Ca2MnF6 in P-3m1 by r²SCAN+U, at 300 K with vibrations => r2SCAN+U volume at room temperature including vibrational effects 13.10 Å³/atom